SiH₂ adsorption complex on an isolated two-dimensional MoS₂ single layer, molecular adsorption, coverage 0.72 nm⁻² by r²SCAN+rVV10 => shortest bond from adsorbate Si to surface S 2.26 Å, largest change in Si-H bond length on adsorption -0.008 Å